Computed values

TaWMoP3 (R3), neutral W vacancy, 24-atom cell, from the pure elements; PET-MAD-S 1.6 (machine-learned potential); defect formation enthalpy ΔH_f 0.94 eV
OsThSi3 (I4mm, no. 107), neutral Si-site vacancy (5-fold site), 25-atom supercell, referenced to the pure elements; DFT (PBEsol); defect formation enthalpy ΔH_f 2.22 eV
Ca3Pd2 (P4/mbm), neutral B interstitial, 30-atom cell, Ca-rich; r2SCAN+SOC (remark: doubtful: it includes the strain energy of another functional's geometry); defect formation enthalpy ΔH_f 1.22 eV
NbTaP2 (C2, no. 5), neutral Nb-site vacancy (site 2 of 2), 36-atom supercell, referenced to the pure elements; DFT (PBEsol) (remark: doubtful); defect formation enthalpy ΔH_f 4.81 eV
Zr4GeP2 (P21/m, no. 11), neutral H interstitial, 28-atom supercell, referenced to the pure elements; PET-OMAD-S (machine-learned potential); defect formation enthalpy ΔH_f -1.01 eV
Cs2GeAs2 (Ibam, no. 72), neutral Ge-site vacancy, 30-atom supercell, referenced to the pure elements; DFT (PBEsol); defect formation enthalpy ΔH_f 3.65 eV
Ti5CuAl4 (P4/mmm), neutral Al vacancy (site 1 of 2), 40-atom cell, from the pure elements; GAM (remark: doubtful: it includes the strain energy of another functional's geometry); defect formation enthalpy ΔH_f 4.22 eV
Zn6S3Se2Te (P3m1, no. 156), neutral S-site vacancy (site 3 of 3), 36-atom supercell, referenced to the pure elements; PBEsol+D3(BJ) (remark: doubtful: it includes the strain energy of another functional's geometry); defect formation enthalpy ΔH_f 4.38 eV
MgIn2VO6 (R3), neutral Mg vacancy, 40-atom cell, from the pure elements; DFT-LDA (remark: doubtful: it includes the strain energy of another functional's geometry); defect formation enthalpy ΔH_f 4.82 eV
Ta2Hf2C3N (Pmmm, no. 47), neutral C-site vacancy (next to 4 Hf and 2 Ta), 32-atom supercell, referenced to the pure elements; DFT (PBEsol); defect formation enthalpy ΔH_f 1.44 eV
Al2GaIn3N6 (R3, no. 146), neutral In-site vacancy, 24-atom supercell, referenced to the pure elements; PET-OMat-S (machine-learned potential); defect formation enthalpy ΔH_f 5.75 eV
Ga2BAs3 (I-4m2, no. 119), neutral Ga-on-As antisite defect (next to 4 Ga), 54-atom supercell, referenced to the pure elements; DFT-LDA (remark: doubtful: it includes the strain energy of another functional's geometry); defect formation enthalpy ΔH_f 1.47 eV
WMo3Cu2Al10 (Cmmm), neutral Mo-on-Al antisite (next to 6 Al, 2 Cu, 2 Mo and 2 W), 32-atom cell, from the pure elements; r2SCAN meta-GGA; defect formation enthalpy ΔH_f 2.22 eV
ZnFe3C (Pm-3m, no. 221), neutral C-site vacancy, 35-atom supercell, referenced to the pure elements; DFT (PBEsol); defect formation enthalpy ΔH_f 0.37 eV
La4CSe3 (P2/c), neutral Se-on-C antisite, 32-atom cell, from the pure elements; DFT (PBEsol); defect formation enthalpy ΔH_f -3.86 eV
Hf4TaC5 (R-3m), neutral C vacancy (site 1 of 3), 30-atom cell, from the pure elements; r2SCAN meta-GGA (remark: doubtful); defect formation enthalpy ΔH_f 1.72 eV
In4Sn5 (I4/mmm), neutral Sn vacancy (next to 6 In and 6 Sn), 27-atom cell, In-rich; HSE06 hybrid DFT (remark: doubtful: it includes the strain energy of another functional's geometry); defect formation enthalpy ΔH_f 0.37 eV
Cu2Tl2GeTe4 (Fmm2, no. 42), neutral Te-site vacancy (site 2 of 2), 36-atom supercell, referenced to the pure elements; DFT (PBEsol); defect formation enthalpy ΔH_f 1.29 eV
Al4InAg3Ba2 (P-4m2, no. 115), neutral Al-site vacancy (site 3 of 3), 30-atom supercell, referenced to the pure elements; HSE06 hybrid DFT (remark: doubtful: it includes the strain energy of another functional's geometry); defect formation enthalpy ΔH_f 0.53 eV
Pt2CoIrLa6 (R3, no. 146), neutral Pt self-interstitial, 30-atom supercell, referenced to the pure elements; optB88-vdW (remark: doubtful: it includes the strain energy of another functional's geometry); defect formation enthalpy ΔH_f -2.04 eV
NiRu2Mo (P4/mmm, no. 123), neutral Mo-on-Ni antisite defect, 32-atom supercell, referenced to the pure elements; mBEEF (remark: doubtful: it includes the strain energy of another functional's geometry); defect formation enthalpy ΔH_f 0.73 eV
RuVTi2O6 (R3, no. 146), neutral Ti-on-Ru antisite defect, 40-atom supercell, referenced to the pure elements; r2SCAN+rVV10 (remark: doubtful: it includes the strain energy of another functional's geometry); defect formation enthalpy ΔH_f -5.25 eV
Nb8Ta3 (C2/m, no. 12), neutral Nb-site vacancy (next to 7 Nb and 1 Ta), 33-atom supercell, Ta-rich conditions; r2SCAN meta-GGA; defect formation enthalpy ΔH_f 2.97 eV
Mg3ZnO4 (C2/c), neutral O vacancy (next to 4 Mg and 2 Zn), 32-atom cell, from the pure elements; DFT (PBEsol); defect formation enthalpy ΔH_f 5.50 eV
CuTlSe (P4/nmm, no. 129), neutral Tl-site vacancy, 24-atom supercell, referenced to the pure elements; rev-vdW-DF2; defect formation enthalpy ΔH_f 0.49 eV
PdZr2Ge2 (C2/m, no. 12), neutral Ge-site vacancy (next to 1 Ge, 3 Pd and 5 Zr), 30-atom supercell, referenced to the pure elements; PET-MAD-S 1.6 (machine-learned potential); defect formation enthalpy ΔH_f 1.81 eV
Al6Ga2N7P (P3m1, no. 156), neutral Al-site vacancy (site 5 of 6), 48-atom supercell, referenced to the pure elements; PET-OMAD-S (machine-learned potential); defect formation enthalpy ΔH_f 0.64 eV
In2CuCo (P6/mmm, no. 191), neutral Cu-on-In antisite defect (next to 6 Co), 36-atom supercell, referenced to the pure elements; r2SCAN+rVV10; defect formation enthalpy ΔH_f 1.52 eV
Au4GeSb3 (Pm-3m, no. 221), neutral Sb-on-Ge antisite defect, 32-atom supercell, referenced to the pure elements; DFT (PBEsol); defect formation enthalpy ΔH_f -0.43 eV
Pd2CuSn (P4/mmm), neutral Pd vacancy (next to 4 Cu, 4 Pd and 4 Sn), 32-atom cell, from the pure elements; HSE06 hybrid DFT (remark: doubtful: it includes the strain energy of another functional's geometry); defect formation enthalpy ΔH_f 1.58 eV
La8AsTe4S3 (R-3m, no. 166), neutral La-site vacancy (next to 3 S and 3 Te), 32-atom supercell, referenced to the pure elements; DFT (PBEsol); defect formation enthalpy ΔH_f 2.67 eV
copper indium telluride (R3m, no. 160), neutral In-on-Cu antisite defect, 28-atom supercell, referenced to the pure elements; r2SCAN meta-GGA; defect formation enthalpy ΔH_f 0.88 eV